| crystal | symmetry | case | functional | remark | result | lab value |
|---|---|---|---|---|---|---|
| ScGaInN3 | Pc | 2 + 2 superlattice | SevenNet-l3i5+D3(BJ) (machine-learned potential) | - | Hill shear modulus 52.52 GPa; isotropic Young's modulus in the Voigt–Reuss–Hill (VRH) scheme 141.0 GPa | - |
| ordered Ta0.5Nb0.5C | P-6m2, #187 | - | MACE-MPA-0 (machine-learned potential) | - | Hill shear modulus 84.26 GPa; isotropic Young's modulus in the Voigt–Reuss–Hill (VRH) scheme 231.9 GPa; C11 454.7 GPa; C12 229.3 GPa; C13 209.8 GPa; C33 612.1 GPa | - |
| ZrSnGeSiO8 | Pm, #6 | 1 + 1 superlattice | SevenNet-0 (machine-learned potential) | - | Hill shear modulus 99.08 GPa; isotropic Young's modulus in the Voigt–Reuss–Hill (VRH) scheme 257.2 GPa; ω_max(Γ) of the simulation cell 836.3 cm-1 | - |
| ordered YTa0.5Nb0.5O4 | P-1, #2 | 2 + 2 superlattice | MACE-MPA-0 (machine-learned potential) | - | Hill shear modulus 61.18 GPa; isotropic Young's modulus in the Voigt–Reuss–Hill (VRH) scheme 159.9 GPa; νH 0.307; polycrystalline longitudinal sound velocity 5.897 km s⁻¹; polycrystalline transverse sound velocity 3.115 km s⁻¹; θD from the mean sound velocity 444.1 K | - |
| Cd2MgZnTe4 | P2221 | 2 + 2 superlattice | PET-OMat-S (machine-learned potential) | - | Hill shear modulus 14.85 GPa; isotropic Young's modulus in the Voigt–Reuss–Hill (VRH) scheme 39.20 GPa | - |
| ordered InNa0.5Li0.5O | P4/mmm, #123 | 1 + 1 superlattice | MACE-MPA-0 (machine-learned potential) | - | Hill shear modulus 38.17 GPa; isotropic Young's modulus in the Voigt–Reuss–Hill (VRH) scheme 96.66 GPa; C11 111.2 GPa; C12 29.16 GPa; C13 26.43 GPa; C33 280.2 GPa | - |
| ordered W0.5Mo0.5SeS | P3m1, #156 | 4 + 4 superlattice | GFN1-xTB (tight binding) | doubtful: it relaxed to a cell whose proportions differ from the given one's by over 8% | Hill shear modulus 31.51 GPa; isotropic Young's modulus in the Voigt–Reuss–Hill (VRH) scheme 79.29 GPa; νH 0.258 | - |
| ordered Sc0.5Al0.25Ga0.25N | P2/m, #10 | 2 + 2 superlattice | SevenNet-0 (machine-learned potential) | - | Hill shear modulus 122.6 GPa; isotropic Young's modulus in the Voigt–Reuss–Hill (VRH) scheme 312.2 GPa | - |
| zinc-blende GaP | F-43m | - | DFT (PBE) | - | Hill shear modulus 51.20 GPa; isotropic Young's modulus in the Voigt–Reuss–Hill (VRH) scheme 125.6 GPa; C11 125.0 GPa; C12 52.34 GPa; C44 64.43 GPa; νH 0.227 | shear modulus 56 GPa (polycrystal, 298 K), Young's modulus 140 GPa, C11 141.2 GPa (cubic ZnS structure), C12 62.03 GPa (zinc blende, 300 K), C44 70.5 GPa (cubic, single crystal), Poisson's ratio 0.307 (zincblende) |
| Ta2NbCrP4 | Pmn21, #31 | 2 + 2 superlattice | PET-OMat-S (machine-learned potential) | - | Hill shear modulus 101.3 GPa; isotropic Young's modulus in the Voigt–Reuss–Hill (VRH) scheme 256.2 GPa; νH 0.264; polycrystalline longitudinal sound velocity 6.066 km s⁻¹; polycrystalline transverse sound velocity 3.434 km s⁻¹; θD from the mean sound velocity 458.7 K | - |
| PdIr | P-6m2, #187 | 1 + 1 superlattice | PET-OMAD-S (machine-learned potential) | - | Hill shear modulus 94.56 GPa; isotropic Young's modulus in the Voigt–Reuss–Hill (VRH) scheme 255.4 GPa; ω_max(Γ) of the simulation cell 216.3 cm-1 | - |
| CsSnP | P63mc, #186 | - | PET-OMAD-S (machine-learned potential) | - | Hill shear modulus 16.98 GPa; isotropic Young's modulus in the Voigt–Reuss–Hill (VRH) scheme 42.97 GPa; C11 51.02 GPa; C12 22.56 GPa; C13 17.99 GPa; C33 55.51 GPa | - |
| CsCl-type RbCl | - | - | DFT (PBE) | - | Hill shear modulus 8.72 GPa; isotropic Young's modulus in the Voigt–Reuss–Hill (VRH) scheme 22.35 GPa; C11 39.96 GPa; C12 5.54 GPa; C44 5.33 GPa; νH 0.281 | RbCl (Fm-3m): Young's modulus 19 GPa (polycrystal, 298 K); RbCl (cubic, Fm-3m): Poisson's ratio 0.29 (293 K, polycrystalline average calculated from single-crystal elastic data); RbCl (rock salt, Fm-3m): shear modulus 7.63 GPa (295 K, Hill average from single-crystal stiffnesses, ultrasonic pulse) |
| NbSbTe8 | P422, #89 | 1 + 1 superlattice | PET-OMat-S (machine-learned potential) | - | Hill shear modulus 9.43 GPa; isotropic Young's modulus in the Voigt–Reuss–Hill (VRH) scheme 24.15 GPa; ω_max(Γ) of the simulation cell 188.6 cm-1 | - |
| Co2Pt2CuNi | Pmm2, #25 | 1 + 1 superlattice | PET-OMat-S (machine-learned potential) | - | Hill shear modulus 83.30 GPa; isotropic Young's modulus in the Voigt–Reuss–Hill (VRH) scheme 218.0 GPa | - |
| VCoCuAl | P4mm, #99 | - | PET-OMat-S (machine-learned potential) | - | Hill shear modulus 65.19 GPa; isotropic Young's modulus in the Voigt–Reuss–Hill (VRH) scheme 171.3 GPa; C11 205.5 GPa; C12 107.8 GPa; C13 142.7 GPa; C33 187.2 GPa | - |
| WZ AlAs | - | - | MACE-MPA-0+D3(BJ) (machine-learned potential) | - | Hill shear modulus 32.96 GPa; isotropic Young's modulus in the Voigt–Reuss–Hill (VRH) scheme 88.16 GPa; C11 133.8 GPa; C12 72.24 GPa; C13 57.76 GPa; C33 171.9 GPa | AlAs (F-43m): shear modulus 42.4 GPa, Young's modulus 116 GPa |
| ordered Cd0.5Hg0.5S0.75Se0.25 | Pmm2, #25 | 2 + 2 superlattice | Stillinger-Weber (force field) | - | Hill shear modulus 29.98 GPa; isotropic Young's modulus in the Voigt–Reuss–Hill (VRH) scheme 77.34 GPa | - |
| ordered Ta2Mo0.5W0.5Co | P4/mmm, #123 | 1 + 1 superlattice | MACE-MPA-0 (machine-learned potential) | - | Hill shear modulus 87.68 GPa; isotropic Young's modulus in the Voigt–Reuss–Hill (VRH) scheme 235.2 GPa; νH 0.341; polycrystalline longitudinal sound velocity 4.941 km s⁻¹; polycrystalline transverse sound velocity 2.425 km s⁻¹; θD from the mean sound velocity 324.4 K | - |
| Zn2C2Co3Ni3 | R-3m, #166 | 1 + 1 superlattice | SevenNet-0 (machine-learned potential) | - | Hill shear modulus 57.93 GPa; isotropic Young's modulus in the Voigt–Reuss–Hill (VRH) scheme 158.5 GPa; νH 0.368; polycrystalline longitudinal sound velocity 5.912 km s⁻¹; polycrystalline transverse sound velocity 2.703 km s⁻¹; θD from the mean sound velocity 412.4 K | - |
| ordered HfSn0.5Si0.5O4 | P-1, #2 | 1 + 1 superlattice | SevenNet-l3i5+D3(BJ) (machine-learned potential) | - | Hill shear modulus 104.9 GPa; isotropic Young's modulus in the Voigt–Reuss–Hill (VRH) scheme 270.3 GPa; ω_max(Γ) of the simulation cell 804.5 cm-1; νH 0.288; polycrystalline longitudinal sound velocity 6.726 km s⁻¹; polycrystalline transverse sound velocity 3.669 km s⁻¹ | - |
| NiRuSi4 | P4/nmm | 2 + 2 superlattice | PET-OMat-S (machine-learned potential) | - | Hill shear modulus 33.17 GPa; isotropic Young's modulus in the Voigt–Reuss–Hill (VRH) scheme 93.12 GPa | - |
| ordered Hf0.5Zr0.5Ge0.5Si0.5S | Pmm2, #25 | 1 + 1 superlattice | PET-OMat-S (machine-learned potential) | - | Hill shear modulus 84.30 GPa; isotropic Young's modulus in the Voigt–Reuss–Hill (VRH) scheme 206.4 GPa; ω_max(Γ) of the simulation cell 310.5 cm-1 | - |
| MnFeCo6 | Pmm2, #25 | 1 + 1 superlattice | MEAM (force field) | - | Hill shear modulus 70.37 GPa; isotropic Young's modulus in the Voigt–Reuss–Hill (VRH) scheme 188.7 GPa | - |
| Ti4Ag2LiCu | P4mm, #99 | 1 + 1 superlattice | MACE-MPA-0 (machine-learned potential) | - | Hill shear modulus 29.99 GPa; isotropic Young's modulus in the Voigt–Reuss–Hill (VRH) scheme 79.25 GPa; C11 148.5 GPa; C12 32.14 GPa; C13 62.90 GPa; C33 75.03 GPa | - |
| TaNbW2Ge2Si6 | Pc | 2 + 2 superlattice | PET-MAD-S 1.6 (machine-learned potential) | - | Hill shear modulus 147.1 GPa; isotropic Young's modulus in the Voigt–Reuss–Hill (VRH) scheme 341.8 GPa; νH 0.162; polycrystalline longitudinal sound velocity 6.278 km s⁻¹; polycrystalline transverse sound velocity 3.988 km s⁻¹; θD from the mean sound velocity 538.0 K | - |
| ZrSnS3Te | P21, #4 | 4 + 4 superlattice | PET-OMAD-S (machine-learned potential) | - | Hill shear modulus 5.77 GPa; isotropic Young's modulus in the Voigt–Reuss–Hill (VRH) scheme 14.53 GPa; νH 0.259; polycrystalline longitudinal sound velocity 2.121 km s⁻¹; polycrystalline transverse sound velocity 1.209 km s⁻¹; θD from the mean sound velocity 128.2 K | - |
| PdCo4 | C2/m, #12 | - | MACE-MPA-0 (machine-learned potential) | - | Hill shear modulus 93.84 GPa; isotropic Young's modulus in the Voigt–Reuss–Hill (VRH) scheme 240.6 GPa; ω_max(Γ) of the simulation cell 223.1 cm-1; νH 0.282; polycrystalline longitudinal sound velocity 5.704 km s⁻¹; polycrystalline transverse sound velocity 3.143 km s⁻¹ | - |
| PdIrCo4Pt2 | P2/m, #10 | 1 + 1 superlattice | SevenNet-0 (machine-learned potential) | - | Hill shear modulus 63.88 GPa; isotropic Young's modulus in the Voigt–Reuss–Hill (VRH) scheme 173.8 GPa | - |
| FeSeS | P2/m | 1 + 1 superlattice | PET-OMat-S+D3(BJ) (machine-learned potential) | - | Hill shear modulus 111.7 GPa; isotropic Young's modulus in the Voigt–Reuss–Hill (VRH) scheme 268.1 GPa; ω_max(Γ) of the simulation cell 405.7 cm-1; νH 0.200; polycrystalline longitudinal sound velocity 6.889 km s⁻¹; polycrystalline transverse sound velocity 4.218 km s⁻¹ | - |
| CoCuP4 | P-1 | - | MACE-MPA-0 (machine-learned potential) | - | Hill shear modulus 49.61 GPa; isotropic Young's modulus in the Voigt–Reuss–Hill (VRH) scheme 130.8 GPa; ω_max(Γ) of the simulation cell 404.1 cm-1 | - |
| MnCo2Ni | P3m1, #156 | - | MEAM (force field) | - | Hill shear modulus 76.28 GPa; isotropic Young's modulus in the Voigt–Reuss–Hill (VRH) scheme 201.2 GPa; C11 296.8 GPa; C12 137.0 GPa; C13 123.4 GPa; C33 302.9 GPa | - |